DFT results

r²SCAN+U shifted to the HSE06 gap predicts that KMn(PO₄)₂ in No. 2 has a refractive index at 589 nm at 50° to the c axis of 0.50, a principal refractive index at 589 nm (42° from a) of 1.86 and a refractive index at 589 nm at 42° to the c axis of 2.03.
r²SCAN shifted to the HSE06 gap predicts that Mg₂ZnO₃ in No. 164 has a refractive index perpendicular to the c axis at 589 nm of 1.81 and a n (E ∥ c, λ = 589 nm) of 1.82.
r²SCAN+rVV10 shifted to the HSE06 gap predicts that C₁₁H₁₁F₅O₃S in No. 2 has a refractive index at 589 nm at 40° to the c axis of 1.51, a principal refractive index at 589 nm (43° from a) of 1.74 and a principal refractive index at 589 nm (47° from a) of 2.30.
r²SCAN shifted to the HSE06 gap gives NaTlPuF6 in P-31c a refractive index perpendicular to the c axis at 589 nm of 1.53 and a n (E ∥ c, λ = 589 nm) of 1.51.
r²SCAN shifted to the HSE06 gap predicts that Fr2Cd2O3 in C2/m has a refractive index at 589 nm at 21° to the c axis of 2.13, a RI at 589 nm (along b) of 2.36 and a principal refractive index at 589 nm (14° from a) of 2.37.
r²SCAN shifted to the HSE06 gap + spin-orbit coupling gives Sr₂AcPaSb₄ in No. 10 a refractive index at 589 nm nearly normal to the bc plane of 2.92, a RI at 589 nm (along b) of 3.25 and a refractive index at 589 nm at 9° to the c axis of 3.15.
r²SCAN+rVV10 shifted to the HSE06 gap gives TlNbOBr₄ in No. 5 a RI at 589 nm (along b) of 2.39, a refractive index at 589 nm nearly normal to the bc plane of 2.62 and a refractive index at 589 nm at 5° to the c axis of 3.25.
r²SCAN+rVV10 shifted to the HSE06 gap predicts that Ga(PHS₃)(SH) in No. 1 has a principal refractive index at 589 nm (42° from a) of 2.17, a refractive index at 589 nm at 25° to the c axis of 2.31 and a n(589 nm, E nearly ⊥ ac) of 2.35.
r²SCAN+rVV10 shifted to the HSE06 gap predicts that Fr₂Ag₂ZrTe₄ in No. 21 has an a-axis refractive index at 589 nm of 2.84, a RI at 589 nm (along b) of 2.77 and a n (E ∥ c, λ = 589 nm) of 2.80.
r²SCAN shifted to the HSE06 gap gives K₃SeF₇ in No. 127 a refractive index perpendicular to the c axis at 589 nm of 1.58 and a n (E ∥ c, λ = 589 nm) of 1.59.
r²SCAN+rVV10 shifted to the HSE06 gap gives Rb₃HfS₃ in No. 12 a principal refractive index at 589 nm (15° from a) of 1.44, a RI at 589 nm (along b) of 2.03 and a refractive index at 589 nm at 27° to the c axis of 2.35.
r²SCAN+rVV10 shifted to the HSE06 gap predicts that C₁₀H₁₂N₂O₆SZn in No. 15 has a refractive index at 589 nm at 6° to the c axis of 1.57, a RI at 589 nm (along b) of 1.83 and a refractive index at 589 nm nearly normal to the bc plane of 2.00.
r²SCAN+U shifted to the HSE06 gap gives Na₂Ba₆Mn₂Ta₂O₁₇ in No. 164 a refractive index perpendicular to the c axis at 589 nm of 2.01 and a n (E ∥ c, λ = 589 nm) of 2.06.
r²SCAN+rVV10 shifted to the HSE06 gap gives (H₃O)SO₃F in No. 62 an a-axis refractive index at 589 nm of 1.51, a RI at 589 nm (along b) of 1.54 and a n (E ∥ c, λ = 589 nm) of 1.50.
r²SCAN+rVV10 shifted to the HSE06 gap gives Tl₃OsBr₇ in No. 1 a principal refractive index at 589 nm (33° from a) of 2.38, a refractive index at 589 nm at 41° to the c axis of 2.61 and an index of refraction at 589 nm along a principal axis tilted 46° from b of 2.99.
r²SCAN+rVV10 shifted to the HSE06 gap predicts that K3PmTb2Se6 in C2/m has a refractive index at 589 nm normal to the ab plane of 2.31, a RI at 589 nm (along b) of 2.50 and an a-axis refractive index at 589 nm of 2.50.
r²SCAN+U shifted to the HSE06 gap predicts that BeCr2O4 in Pnma has an a-axis refractive index at 589 nm of 2.11, a RI at 589 nm (along b) of 2.13 and a n (E ∥ c, λ = 589 nm) of 2.09.
r²SCAN+U shifted to the HSE06 gap predicts that Cu₃Mn₂O₈ in No. 2 has an index of refraction at 589 nm along a principal axis tilted 53° from b of 2.59, a refractive index at 589 nm at 35° to the c axis of 2.75 and a principal refractive index at 589 nm (35° from a) of 3.15.
r²SCAN+rVV10 shifted to the HSE06 gap predicts that Cs2KPb2Cl7 in I4/mmm has a refractive index perpendicular to the c axis at 589 nm of 1.91 and a n (E ∥ c, λ = 589 nm) of 1.88.
r²SCAN shifted to the HSE06 gap gives Ga₂SeS₂ in No. 9 a principal refractive index at 589 nm (9° from a) of 2.57, a RI at 589 nm (along b) of 2.62 and a principal refractive index at 589 nm (axis nearly normal to the ab plane) of 2.65.
r²SCAN shifted to the HSE06 gap predicts that Ca₂TaN₃ in No. 36 has an a-axis refractive index at 589 nm of 2.36, a RI at 589 nm (along b) of 2.30 and a n (E ∥ c, λ = 589 nm) of 2.30.
r²SCAN shifted to the HSE06 gap + spin-orbit coupling predicts that Sr₂BiAlTe₅ in No. 36 has an a-axis refractive index at 589 nm of 3.19, a RI at 589 nm (along b) of 3.73 and a n (E ∥ c, λ = 589 nm) of 3.71.
r²SCAN+rVV10 shifted to the HSE06 gap predicts that Cs₂Pd₃S₄ in No. 69 has an a-axis refractive index at 589 nm of 2.76, a RI at 589 nm (along b) of 2.77 and a n (E ∥ c, λ = 589 nm) of 2.85.
r²SCAN+U shifted to the HSE06 gap gives Ni7UO2(BO4)2(BO3)2 in Pnnm an a-axis refractive index at 589 nm of 2.10, a RI at 589 nm (along b) of 2.11 and a n (E ∥ c, λ = 589 nm) of 2.15.